Simulation summary

[rev-vdW-DF2 on r2SCAN+rVV10 geometries] low-k organosilicate glass (SiCOH) with a 2:3 CH3:Si ratio (Si27C18O45H54 supercell), reaction Si-CH3 + NH3 → Si-NH2 + CH4 of one molecule with one Si-CH3 bond, site selected as typical, Si–C distance 1.84 Å, first shell of 3 O and 1 C for the attacked Si, 3 H and 1 Si for the leaving C, Si–C–neighbor angles 109°, 111°, 113° (remark: the same calculation in r2SCAN+rVV10 missed its lab check on reaction energies; the glass is a bond-switching model): ΔE_rxn (vs. free molecule + empty glass, by-product removed to the gas phase, negative = favourable) = -0.65 eV
[ωB97X-D3(BJ)] the gas-phase oxidative addition Mo(CH2CHCH2)Cp(CO) + SiH4 → MoH(CH2CHCH2)(SiH3)Cp(CO) (remark: the bond is only partly broken in the product): distance in the product between the formerly bonded Si and H atoms = 1.89 Å, Si-H Mayer BO (cleaved bond, product) = 0.24, r(Mo–Si) for the bond formed in the product = 2.51 Å, MBO of the newly formed Mo–Si bond in the product = 0.75, r(Mo–H) for the bond formed in the product = 1.71 Å, MBO of the newly formed Mo–H bond in the product = 0.60
[ωB97M-V/SMD//B3LYP-D4] attack by the O atom of aqueous NH2OH on SiO2 (modeled by the Si(OH)2F-OSiH3 cluster) with rupture of the Si–O bond, plus 3 explicit H2O, etchant conc. 1 M, proceeding associatively (remark: this method missed its lab check): E_el(reactant complex) − E_el(separated reactants) = -46.5 kJ mol⁻¹, electronic energy of the first saddle point (Si–O bond formation) measured from the separated reactants = -26.6 kJ mol⁻¹, electronic energy of formation of the first intermediate (adduct) from the isolated reactants = -57.6 kJ mol⁻¹, relative electronic energy of TS2 (H transfer, separated reactants as zero) = 6.5 kJ mol⁻¹, INT2 (adduct) electronic energy relative to infinitely separated reactants = 1.6 kJ mol⁻¹, E_elec(TS3, Si–O cleavage) − ΣE_elec(isolated reactants) = 6.9 kJ mol⁻¹
[r2SCAN ΔSCF] amorphous InGaZnO4, Ga atom (with a share of the trapped electrons; neighbours O at 1.86, 1.87 and 1.99 Å; nearest metal Zn at 2.34 Å; 3.66 Å from the defect) at interstitial H (charge -1; as a hydroxyl; nearest metals Zn at 2.4 Å, Zn at 2.5 Å, Zn at 2.6 Å, In at 2.6 Å and Ga at 2.8 Å) (remark: not checked against measurements; a learned potential made the glass; it may ionize in a larger cell; metals trap two of the electrons, and in HSE06 such forms are almost never as stable as charge +1; without the cell's charged background, about 0.2 eV higher per unit of positive charge): ΔE_B(Ga 2p) with respect to the pristine-film Ga average = -0.73 eV
[PBE0-D3(BJ)//ωB97X-D3(BJ)] the gas-phase dissociation ZrH3(SH) → ZrH2(SH) + H (remark: not checked against measurements): D_0 = 2.91 eV
[r2SCAN ΔSCF on r2SCAN+rVV10 geometries] clean (101) face of TiO2 in the anatase structure, C atom (bonded to H and 2 O) of intact adsorbed HCOOH, adsorption density 0.86 nm⁻² (remark: less sure, as electrons probably drifted into a level that the hole pulls down): C 1s XPS peak position on a binding-energy scale zeroed at the adsorbate-free surface's vacuum level and calibrated with one measured line = 294.94 eV
[a mean-field microkinetic model on optB88-vdW//rev-vdW-DF2 (worse than guessing on published processes)] thermal ALD of WSi2 on Si-terminated tetragonal WSi2(112) from WCl6, then SiH3N(CH3)2, doses: 10 Pa for 2 s then 100 Pa for 10 s, with 5 s purges (remark: this model missed its lab check; some by-products' volatility is assumed; saturation is unsure, as dense layers rebuild the surface; self-limited growth; the amount may depend on the film's assumed reach): net number of Si atoms deposited per unit area per cycle at 300 °C = 1.2 atoms/nm², net number of W atoms deposited per unit area per cycle at 300 °C = 0.62 atoms/nm²
[hybrid DFT (HSE06)] Si, S diffusing interstitially, path: the lowest for long-range travel, charge 0: migration energy ΔE_m = 1.53 eV
[r2SCAN+rVV10 on rev-vdW-DF2 geometries] bare Mo(110) surface, ordered monolayer of the phosphonic acid C8H19O3P (R-PO(OH)2 → RPO3H* + ½ H2, R = octyl), grafting density 4.77 molecules/nm², 1 per simulation cell (remark: this kind of calculation missed its lab check; such changes were mostly too negative): work function change upon coating = -2.83 eV
[DFT (r2SCAN)] Al6Re (Cmcm), Al vacancy (remark: this method missed its lab check on diffusion in compounds): effective energy of formation of the defect at 300 °C, stoichiometric crystal = 1.25 eV
[r2SCAN+rVV10] Be-alloyed rock-salt MgO containing 1 Be in place of Mg per 16 formula units, strained (111) film, lattice-matched in plane to TiN, space group No. 8, Cm (remark: not checked against measurements): strain energy relative to the unstrained cell = 6.0 meV per formula unit, mean in-plane stress σ_∥ (tension positive) = 4.4 GPa, epitaxial strain (biaxial, positive if tensile) = 1.18 %
[HSE06-D3(BJ)//r2SCAN+rVV10] amorphous Ta2O5 with 4.7 OH per nm², Mo(C6H6)2 adsorbed, 1.27 nm² cell (remark: not checked against measurements; a structure isn't fully relaxed; one patch of a glass that a learned potential made; the slab has a lower form): molecular adsorption energy, E(surface + molecule) − E(surface) − E(molecule) = -1.37 eV
[a collision-limit estimate on ωB97M(2)//PBE0-D3(BJ)] gas-phase reaction InH2(NMe2) → InH(NMe2) + H (remark: not checked against measurements): upper bound on log10(k∞/s⁻¹) at 200 °C = -16.4, upper bound on log10(k∞/s⁻¹) at 300 °C = -10.6, upper bound on log10(k∞/s⁻¹) at 400 °C = -6.5
[DFT (r2SCAN)] an O vacancy near the interface of amorphous HfO2 on amorphous InGaZnO4, 1.0 Å into the amorphous InGaZnO4 from interface 1, total charge +1, reaction: H in the O vacancy → the vacancy + H on a nearby anion (remark: one path at one site in one model; may include a change elsewhere in the stack; the products have a lower arrangement; not checked against measurements): energy of the transition state relative to the final state = 0.83 eV, reaction energy, ΔE = -0.20 eV
[binary-encounter-Bethe (BEB) theory on Hartree-Fock orbitals with an ωB97M-V threshold] gaseous TaS, name: tantalum monosulfide (remark: not checked against measurements; Hartree-Fock's electronic state may differ from DFT's; a ground state's spin is unsure): total electron-impact ionization cross section Q_ion(50 eV) = 9.61 Å², total electron-impact ionization cross section Q_ion(70 eV) = 9.43 Å², total electron-impact ionization cross section Q_ion(100 eV) = 8.67 Å², total electron-impact ionization cross section Q_ion(200 eV) = 6.42 Å², total electron-impact ionization cross section Q_ion(500 eV) = 3.60 Å², total electron-impact ionization cross section Q_ion(1000 eV) = 2.14 Å²
[r2SCAN with half a core hole] amorphous mixed oxide of indium, gallium and zinc in the atomic proportions 2:1:2, O atom (neighbours Zn at 1.97 Å (which has 4 O), In at 2.13 Å (6 O), Zn at 2.13 Å (4 O), In at 2.15 Å (5 O); 2.89 Å from the defect) at an O vacancy (charge +2; the missing O was bonded to 2 Ga and 1 Zn; nearest metals Zn at 2.1 Å, Ga at 2.3 Å, Ga at 2.8 Å, Zn at 3.1 Å and In at 3.1 Å) (remark: such values missed their lab check; a learned potential made the glass): change in oxygen K-edge X-ray absorption onset energy from that of the same atom without the defect = -0.16 eV, shift in the center of gravity of the O K-edge absorption relative to the same atom without the defect = 0.23 eV